DFT results

ZnHgTi2O6 [No. 146]
functional: MACE-MPA-0 (machine-learned potential)
remark: doubtful: the cell and its end members may not have kept one structure
ΔH_mix relative to ZnTiO3 (R-3) and HgTiO3 (R-3): 16.33 meV per atom